Compound; System; Method; Remark; Result
low-density non-crystalline InGaZnO₄ (mass density 5.53 g/cm³); "H atom (neighbours Zn at 1.78 Å (which has 4 O), In at 2.15 Å (6 O); nearest O at 2.10 and 2.46 Å) at interstitial H (charge 0; as H on metal; nearest metals Zn at 1.8 Å, In at 2.2 Å, In at 3.0 Å, Zn at 3.1 Å and Zn at 3.3 Å)"; r2SCAN; "a learned potential made the glass; the structure isn't a minimum in HSE06; this form is never the stable one in HSE06"; "isotropic hyperfine coupling a_iso(¹H) 838 MHz; ¹H hyperfine coupling tensor principal component (smallest in magnitude) 833 MHz; ¹H hyperfine coupling tensor principal component (intermediate in magnitude) 838 MHz; ¹H hyperfine coupling tensor principal component (largest in magnitude) 843 MHz"
amorphous In-Ga-Zn-O (In:Ga:Zn = 1:1:2); "H that isn't a hydroxyl's at interstitial H (charge 0; with a neutral H atom or a hole on O)"; HSE06 on r2SCAN geometries; "a learned potential made the glass; such forms are almost never the stable ones; some sites aren't minima in HSE06; most sites ionize in HSE06"; "site-averaged isotropic hyperfine constant of ¹H (10 sites) 849 MHz; ¹H hyperfine Fermi contact term (minimum over 10 sites) 341 MHz; isotropic ¹H HFCC (max. of 10 sites) 1127 MHz; SD (1σ) of ¹H a_iso over 10 sites 223 MHz; isotropic ¹H hyperfine coupling (mean over the 3 sites where it's bonded to 1 Zn) 1073 MHz; isotropic ¹H hyperfine coupling (mean over the 4 sites where it's bonded to 2 Zn) 813 MHz"
amorphous In-Ga-Zn-O (In:Ga:Zn = 1:2:1); "H atom (neighbours Ga at 1.58 Å (which has 3 O); nearest O at 2.45 and 2.64 Å) at an O vacancy holding one H (charge 0; as H on metal; the missing O was bonded to 2 Ga and 1 Zn; nearest metals Ga at 1.6 Å, Zn at 2.1 Å, Ga at 2.3 Å, Ga at 3.1 Å and Zn at 3.1 Å)"; HSE06 on r2SCAN geometries; "not checked against measurements; a learned potential made the glass; this form is never the stable one in HSE06"; "isotropic hyperfine coupling a_iso(¹H) 31.4 MHz; ¹H hyperfine coupling tensor principal component (smallest in magnitude) 27.9 MHz; ¹H hyperfine coupling tensor principal component (intermediate in magnitude) 29.2 MHz; ¹H hyperfine coupling tensor principal component (largest in magnitude) 37.0 MHz"
glassy Ga₂O₃; "H atom (neighbours Ga at 1.65 Å (which has 5 O), Ga at 1.81 Å (3 O); nearest O at 2.45 and 2.54 Å) at an O vacancy holding one H (charge 0; as H on metal; the missing O was bonded to 3 Ga; nearest metals Ga at 1.7 Å, Ga at 1.8 Å, Ga at 1.9 Å, Ga at 3.3 Å and Ga at 3.3 Å)"; r2SCAN; "not checked against measurements; a learned potential made the glass; this form is never the stable one in HSE06"; "isotropic hyperfine coupling a_iso(¹H) 103 MHz; ¹H hyperfine coupling tensor principal component (smallest in magnitude) 94.0 MHz; ¹H hyperfine coupling tensor principal component (intermediate in magnitude) 98.0 MHz; ¹H hyperfine coupling tensor principal component (largest in magnitude) 116 MHz"